Q: What does HSE06 give for BeHgMg2S4 (space group R3m)?
A: The energy of formation is -1.0 eV per atom.

Q: What does rev-vdW-DF2 give for ScAg2Ga (space group P4/mmm) (on the lattice of ScPd2Ga)?
A: The density of states within about 0.2 eV of the Fermi level is 0.416 states/eV per atom and the mean Fermi velocity is 5.592 10⁵ m/s.

Q: What does PET-OMAD-S (machine-learned potential) give for Mg3AsCl3 (space group Pm-3m, cubic)?
A: The longitudinal speed of sound in a polycrystal is 5.943 km/s, the transverse speed of sound in a polycrystal is 3.506 km/s and the elastic Debye temperature is 421.0 K.

Task: estimate the r2SCAN result for CdHfN2 (space group I-42d, tetragonal).
Answer: lowest optical phonon at the zone centre (negative if imaginary) 103.0 cm⁻¹, mean electronic relative permittivity 6.196, long-wavelength refractive index (mean over directions) 2.489 and birefringence (extraordinary less ordinary index) 0.029

Task: estimate the rSCAN result for TiW (space group P4/nmm).
Answer: volume 16 Å³ per atom

Task: estimate the MS-B86bl result for InLaPt4 (space group F-43m, cubic).
Answer: energy of formation -0.8 eV per atom

Task: estimate the GW (G₀W₀@HSE06) result for KZnSb (space group P-6m2, hexagonal).
Answer: theoretical band gap 1.4 eV

Task: estimate the GW (G₀W₀@PBE) result for CuPt-ordered GaAlAs2 (space group R3m).
Answer: theoretical smallest direct gap 1.225 eV

Task: estimate the MACE-MPA-0 (machine-learned potential) result for ZrTiN2O (space group C2/m, monoclinic) (remark: doubtful: the cell and its end members may not have kept one structure).
Answer: energy of mixing from Ti2N2O and Zr2N2O in the C2/m structure -25.90 meV/atom

Q: What does r2SCAN give for Ti3ZnCo2 (space group P4/mmm, tetragonal)?
A: The lowest optical phonon at the zone centre (negative if imaginary) is 88.64 cm⁻¹.

Q: What does r²SCAN+D4 give for NaMg2AlTe4 (space group I-42m, tetragonal)?
A: The theoretical smallest direct gap is 2.921 eV.

Q: What does r2SCAN give for YInGe2O7 (space group C2, monoclinic)?
A: The lowest optical phonon at the zone centre (negative if imaginary) is 90.90 cm⁻¹, the mean electronic relative permittivity is 3.439 and the long-wavelength refractive index (mean over directions) is 1.854.

Q: What does PBEsol+DMFT give for MoPt2 (space group Immm, orthorhombic)?
A: The largest lasting moment of a d shell in the paramagnet is 0.135 μB, the largest instantaneous moment of a d shell is 1.787 μB and the mass enhancement of the quasiparticles is 1.082.

Q: What does PET-MAD-S 1.6+D3(BJ) (machine-learned potential) give for ordered Hf0.5Ti1.5SnC3 (space group P3m1, trigonal)?
A: The energy of formation is 0.0 eV per atom.

Q: What does AM05 give for Sc3ZnIn3Si2 (space group P-62m)?
A: The volume is 19 Å³ per atom.

Q: What does PBEsol+DMFT give for MnF3 (manganic fluoride) (space group Pm-3m, cubic)?
A: The theoretical band gap is 0.7 eV.

Task: estimate the LDA result for CdSiAsN (space group I212121, orthorhombic) (remark: doubtful: it includes the strain energy of another functional's geometry).
Answer: energy of mixing from CdSiAs2 and CdSiN2 in the I-42d structure 199.0 meV/atom

When CsK2Sb (Fm-3m) is measured, the band gap is 1.0 eV (cubic, AlCu2Mn type, p-type).
Q: What does TM give for cubic caesium potassium antimonide?
A: The theoretical band gap is 1.3 eV.

Q: What does PBEsol give for Rh7In (space group Fm-3m, cubic)?
A: The density of states within about 0.2 eV of the Fermi level is 1.035 states/eV per atom, the shear modulus (Hill average) is 137.2 GPa, the Young's modulus (Hill average) is 349.9 GPa, the elastic constant C11 is 383.7 GPa, the elastic constant C12 is 197.9 GPa and the elastic constant C44 is 178.1 GPa.

Q: What does r2SCAN give for Fr6Se2IBr (space group P-6m2) (+1% biaxial strain in the (0001) plane)?
A: The energy relative to the unstrained cell is 0.504 meV/atom and the mean in-plane stress, positive in tension is 0.133 GPa.

Task: estimate the MS1 result for LaYTl2S4 (space group P2/m) (+2.4% biaxial strain in the (001) plane).
Answer: volume 29 Å³ per atom

Q: What does vdW-DF3-opt2 give for AsSI (space group C2/m)?
A: The theoretical smallest direct gap is 1.404 eV.

Q: What does BEEF-vdW give for Fr2PI5 (space group I4mm)?
A: The mean electron mass is 0.69 electron masses.

Q: What does r2SCAN give for Ti2TaSn (space group Fm-3m)?
A: The electron-phonon coupling constant λ is 0.421 and the electrons' mean free path at 300 K is 3.515 nm.